ωB97M-V//r2SCAN+rVV10 predicts that EtOH adsorbed on fluorinated wurtzite ZnO(10-10), with 11.9 F per nm² (non-dissociative adsorption, θ = 0.75 nm⁻²) (remark: not checked against measurements; the surface is metastable, as it has a lower form) has an adsorption energy (negative if bound) of -1.03 eV.

LAK on r2SCAN geometries gives a Ga atom (bonded to 4 O at 1.78 to 2.01 Å) in a-InGaZnO4 model prepared by cooling at 270 K/ps (melt-quench model no. 1, without defects) (remark: such values missed their lab check; a learned potential made the glass) a quadrupole coupling C_Q of ⁷¹Ga of 35.8 MHz.

harmonic transition-state theory on r2SCAN+rVV10//rev-vdW-DF2 predicts that the reaction Zn(C2H5)(acac)* → Zn(C2H5)* + acac* on Cu(111) (acac: acetylacetonate) (remark: the same calculation in rev-vdW-DF2 missed its lab check on barriers) has a log10 of the forward rate constant in s⁻¹ (200 °C) of 9.6, a log10 of the forward rate constant in s⁻¹ (300 °C) of 10.2, a log10 of the forward rate constant in s⁻¹ (400 °C) of 10.6, a log10 of the backward rate constant in s⁻¹ (300 °C, per site at unit coverages) of 11.7 and a log10 of the reaction probability per collision from the gas (300 °C) of 0.0.

PBEsol ΔSCF on r2SCAN+rVV10 geometries predicts that a Ga atom (bonded to 3 C, and to O of the surface) of intact adsorbed GaMe3 on hydroxylated α-Al2O3(0001) surface with 15.3 bridging OH groups per nm² (coverage = 0.73/nm2) (remark: not checked against measurements) has a core-level Ga 2p3/2 binding-energy shift (relative to Ga bonded to 3 C in gaseous GaMe3) of -2.25 eV.

r²SCAN gives a Zn atom (bonded to 4 O and 1 H; to 4 O without the defect; 2.15 Å from the defect) at an O vacancy holding one H (charge -1; as H on metal; the missing O was bonded to 2 Ga and 2 Zn; nearest metals Ga at 1.4 Å, Ga at 1.7 Å, Ga at 2.1 Å, Ga at 3.0 Å and Ga at 3.6 Å) in amorphous Ga-Zn oxide (Ga:Zn = 5:1) (remark: not checked against measurements; a learned potential made the glass; metals trap two of the electrons, and in HSE06 such forms are almost never as stable as charge +1; without the cell's charged background, about 0.2 eV higher per unit of positive charge; with the core hole its sign may differ) an initial-state Zn 1s binding-energy shift (relative to its element's mean in the defect-free film) of -0.61 eV and an initial-state Zn 1s binding-energy shift (relative to the same atom without the defect) of -0.31 eV.

ωB97M-V/C-PCM//B3LYP-D4 gives the reaction HF + Ga(OH)2(NHGa(OH)2(H2O))(H2O) → Ga(OH)2(NH2)(H2O) + GaF(OH)2(H2O) in water (1 mol dm⁻³ in pure water, undissociated forms, no explicit solvent) (remark: checked against only a few measurements) a Gibbs energy of reaction at 25 °C of -43.9 kJ/mol.

r2SCAN-D4//ωB97X-D3(BJ) predicts that the gas-phase dissociative electron attachment e⁻ + CoH(CO)4 → CoH(CO)3⁻ + CO (remark: not checked against measurements; the double hybrid and the other functionals disagree) has a thermochemical threshold energy at 0 K of -0.27 eV.

r2SCAN+rVV10 gives La-doped m-Hf0.5Zr0.5O2 (P21/c), 6.25 cat% La, with 1.56% compensating O vacancies (coherent with the (001) plane of the polar phase at -1% biaxial strain, in its own most stable orientation, one SQS supercell (Hf15Zr15La2O63)) (remark: not checked against measurements) a shortest edge of the pseudocubic cell of 5.015 Å, a middle edge of the pseudocubic cell of 5.228 Å and a longest edge of the pseudocubic cell of 5.313 Å.

rev-vdW-DF2 predicts that CH3Cl(a) → CH3(a) + Cl(a) on NiSi(111)-Ni/Si has a C-Cl distance in the transition state (breaking bond) of 2.39 Å, a magnitude of the transition state's imaginary frequency (rigid slab) of 260 cm-1, a net Bader charge on the adsorbate in the transition state of -0.46 e and a zero-point correction to the forward barrier of -0.10 eV.

GGA-PBEsol predicts that In-substituted wurtzite AlN (16.7% cation-site substitution) ((0001) film, biaxial strain ε = -1%, one Al40In8N48 quasirandom cell, no domain walls) (remark: not checked against measurements) has a piezoelectric constant e33 of 1.23 C/m², a piezoelectric constant e31 of -0.67 C/m², a piezoelectric constant e15 of -0.44 C/m² and a piezoelectric constant e31,f of a clamped film of -1.04 C/m².

r2SCAN+rVV10 gives the removal of one surface atom as SiH2(g) on Si(111)(2×2) + 15.6 H/nm², adsorbed on the bare adatom–rest-atom surface (cell area 1.53 nm²) (remark: not checked against measurements; a rebuilt layer, which a real surface needn't reach; an upper bound) a removal energy (at the easiest site found, with any ligands taken from the surface) of 2.91 eV.

transition-state theory on r2SCAN+rVV10 predicts that the reaction O-H* + (O)2Hf(C5H5)(NMe2)* → (O)3Hf(C5H5)* + HNMe2 (later ligand exchange; following O-H* + HfCp(NMe2)3 → O-Hf(C5H5)(NMe2)2* + HNMe2 and then O-H* + O-Hf(C5H5)(NMe2)2* → (O)2Hf(C5H5)(NMe2)* + HNMe2; the grafted Hf is bonded to two O of the surface) on amorphous SiO2 with a surface OH concentration of 4.1 per nm² (surface supercell of 1.45 nm²) (remark: this method missed its lab check on barriers; a lower path may exist; may be largely strain; one patch of a glass that a learned potential made) has a log10 of the rate constant of crossing the barrier in s⁻¹ (100 °C) of -19.4, a log10 of the rate constant of crossing the barrier in s⁻¹ (200 °C) of -12.9, a log10 of the rate constant of crossing the barrier in s⁻¹ (300 °C) of -8.7 and a log10 of the rate constant of crossing the barrier in s⁻¹ (400 °C) of -5.7.